First-principles data

Ta2TiVB4 (P2/m, no. 10) by GGA-PBE -> DOS near E_F (about ±0.2 eV) 0.266 states/eV per atom
MnAu (Pm-3m) by GGA-PBE (remark: not the ground state) -> DOS near E_F (about ±0.2 eV) 0.570 states/eV per atom, average Fermi velocity 6.623 10⁵ m/s, electron spin polarization in an energy window around E_F -45.72 %, maximum atom-resolved spin moment 3.935 μ_B [measured: MnAu (body-centred tetragonal, c/a < 1, P4/mmm): ordered moment 4.2 μB (for Mn)]
Co2PI (P-6m2, no. 187), pressure: 15 GPa by GGA-PBE -> DOS near E_F (about ±0.2 eV) 0.679 states/eV per atom, average Fermi velocity 3.333 10⁵ m/s
HfTaNb2C4 (P-6m2, no. 187), uniaxial [0001] strain of -0.75% by GGA-PBE -> DOS near E_F (about ±0.2 eV) 0.312 states/eV per atom, E_strained − E_unstrained 1.355 meV per atom, axial stress under uniaxial loading (tensile positive) -4.258 GPa
PtNiSi (F-43m, no. 216), -3% biaxial strain parallel to (110) by GGA-PBE -> DOS near E_F (about ±0.2 eV) 0.451 states/eV per atom, average Fermi velocity 6.099 10⁵ m/s
Ti5NiBSi2 (Amm2, no. 38) by rSCAN -> DOS near E_F (about ±0.2 eV) 0.850 states/eV per atom
LiMgPdSn (F-43m) by r²SCAN -> DOS near E_F (about ±0.2 eV) 0.258 states/eV per atom, average Fermi velocity 10.15 10⁵ m/s
Sr2RuSnO6 (P4/mmm) by GGA-PBE -> DOS near E_F (about ±0.2 eV) 0.333 states/eV per atom, electron spin polarization in an energy window around E_F 8.00 %
PtNi3Ge2Si2 (Amm2, no. 38) by GGA-PBEsol -> DOS near E_F (about ±0.2 eV) 0.305 states/eV per atom
YReFe2Si2 (Cmmm, no. 65), at the lattice parameters of YReRu2Si2 by WC -> DOS near E_F (about ±0.2 eV) 1.001 states/eV per atom, electron spin polarization in an energy window around E_F -24.79 %, maximum atom-resolved spin moment 1.974 μ_B
InN (P-6m2, no. 187) by rev-vdW-DF2 -> DOS near E_F (about ±0.2 eV) 0.213 states/eV per atom, average Fermi velocity 4.010 10⁵ m/s, ΔE relative to the WZ phase 538.0 meV per atom
Sn2Mg3As2O2 (I4/mmm, no. 139) by WC -> DOS near E_F (about ±0.2 eV) 0.049 states/eV per atom, Hill-averaged shear modulus G_H 37.54 GPa, aggregate Young's modulus Y (VRH) 94.84 GPa, single-crystal elastic constant C11 135.9 GPa, single-crystal elastic constant C12 66.77 GPa, single-crystal elastic constant C13 35.40 GPa
Ta2NbN3 (Amm2) by GGA-PBEsol (remark: doubtful) -> DOS near E_F (about ±0.2 eV) 0.056 states/eV per atom
Nd2CuO4-type La2PdO4 by LDA -> DOS near E_F (about ±0.2 eV) 0.276 states/eV per atom
Cr2PAs (P-6m2, no. 187), pressure: 6 GPa by rSCAN -> DOS near E_F (about ±0.2 eV) 0.516 states/eV per atom, average Fermi velocity 4.634 10⁵ m/s, electron spin polarization in an energy window around E_F 28.52 %, maximum atom-resolved spin moment 2.486 μ_B
CoCuIn2 (P-6m2) by GGA-PBEsol -> DOS near E_F (about ±0.2 eV) 0.681 states/eV per atom, electron spin polarization in an energy window around E_F -25.02 %, maximum atom-resolved spin moment 0.889 μ_B